DFT results

compound	functional	bulk modulus [GPa]
orthorhombic Ca2Sn	r2SCAN	33